We ran DFT (PBEsol) on Ge_{As} in InAl3N3As (Pm) (1 in every 4 substituted) and found that its density of states within about 0.4 eV of the Fermi level is 0.123 states/eV per atom.
We ran DFT (PBEsol) on neutral B_{i} in Fe6AlSn (P4/mmm) (32-site supercell) and found that its density of states within about 0.4 eV of the Fermi level is 0.849 states/eV per atom, its spin polarisation near the Fermi level is -22.51 %, its net spin moment of the cell is 44.89 μB and its largest spin moment on one atom is 2.604 μB.